DFT results

Q: What does r2SCAN+rVV10 give for a trigonal Sr4Cd2As2Se3(01-17) slab (P-3m1)?
A: The valence band maximum below the vacuum level is 3.81 eV.

Q: What does r2SCAN meta-GGA give for an orthorhombic La2SiO4Te(010) slab (Pbcm)?
A: The valence band maximum below the vacuum level is 5.19 eV.

Q: What does r2SCAN meta-GGA give for a monoclinic TlBiS2(100) slab (C2/m)?
A: The valence band maximum below the vacuum level is 4.81 eV.

Task: estimate the r2SCAN+U result for a triclinic Fe2Cr3O12(01-1) slab (P-1).
Answer: valence band maximum below the vacuum level 8.58 eV

Q: What does r2SCAN meta-GGA give for a monoclinic Li8Ca5MgSi4N12(001) slab (C2/m)?
A: The valence band maximum below the vacuum level is 2.88 eV.

Q: What does r2SCAN+rVV10 give for a trigonal Ga5AlSb5As(11-20) slab (P3m1)?
A: The valence band maximum below the vacuum level is 4.98 eV.

Q: What does r2SCAN+rVV10 give for an orthorhombic Cs6KBi3F20(100) slab (Fmm2)?
A: The valence band maximum below the vacuum level is 7.02 eV.

Q: What does r2SCAN+rVV10 give for the (010) surface of fergusonite LaNbO4 (C2/c)?
A: The valence band maximum below the vacuum level is 7.17 eV.

Task: estimate the r2SCAN meta-GGA result for a hexagonal KCdP(0001) slab (P6_3/mmc).
Answer: valence band maximum below the vacuum level 1.40 eV

Task: estimate the r2SCAN meta-GGA result for a triclinic Cs3TiS3(10-1) slab (P-1).
Answer: valence band maximum below the vacuum level 1.22 eV

Q: What does r2SCAN+rVV10 give for an orthorhombic GaOCl(010) slab (Pca2_1)?
A: The valence band maximum below the vacuum level is 8.36 eV.

Task: estimate the r2SCAN+rVV10 result for a monoclinic ordered In0.2Ga0.8As(102) slab (P2_1).
Answer: valence band maximum below the vacuum level 5.13 eV

Task: estimate the r2SCAN meta-GGA result for the (112) surface of Na2O2 (I41/acd).
Answer: valence band maximum below the vacuum level 3.07 eV

Q: What does r2SCAN meta-GGA give for a trigonal BiGaTeO6(0001) slab (P-31c)?
A: The valence band maximum below the vacuum level is 5.48 eV.

Q: What does r2SCAN+rVV10 give for the (010) surface of AgCdBeAlS4 (Pc)?
A: The valence band maximum below the vacuum level is 6.47 eV.

Task: estimate the r2SCAN+rVV10 result for a monoclinic VO2(11-1) slab (P2_1/c).
Answer: valence band maximum below the vacuum level 5.51 eV